Simulation summary

When a wurtzite AlN(0001) capacitor with Ru(0001) electrodes under short-circuit boundary conditions (12 cation planes thick, hcp Ru strained to fit the film, abrupt single-domain model, at the interface that the polarization points toward) is calculated with r²SCAN+rVV10 (remark: not checked against measurements), the areal density of contacts from the film's Al to the electrode's Ru is 24.0 per nm², the shortest length of contacts from the film's Al to the electrode's Ru is 2.64 Å and the mean length of contacts from the film's Al to the electrode's Ru is 2.85 Å.